DFT results

CsRbCd2Br6 (space group Fm-3m) | DFT-r2SCAN (remark: doubtful: the cell and its end members may not have kept one structure) | mixing enthalpy with respect to Pm-3m CsCdBr3 and Pm-3m RbCdBr3: 0.313 meV/atom